DFT results

Crystal  Space group  Case  Functional  Remark  Result
Sn4GeS5Se5  P3m1  -  PBE+D3(BJ)  -  cell volume per atom 23.3 A^3/atom
MnNbP2  P-3m1, No. 164  -  PBE  -  formation enthalpy -0.75 eV atom⁻¹
Sc4InN5  I4/m  -  GW (G₀W₀@PBE)  -  calculated lowest direct bandgap 2.462 eV
Sn2GeSeTe2  P-3m1, No. 164  -  SCAN  without LO-TO splitting  highest phonon wavenumber at q = 0 (without LO–TO splitting) 154 cm⁻¹
CdSn3O4  -  sheet  PBE  doubtful  ionization potential (IP) 5.16 eV
CaVGeO5  C2/c  -  r2SCAN  -  maximum local spin moment 1.010 μB
AgSb2Au  Cmmm  at 4.5 GPa  LDA  -  cell volume per atom 20.5 A^3/atom
HfZr2Nb2O10  R-3m, No. 166  +1% biaxial strain in the (0001) plane  PBE  doubtful  electronic density of states near the Fermi level (within about 0.4 eV) 0.518 states/eV per atom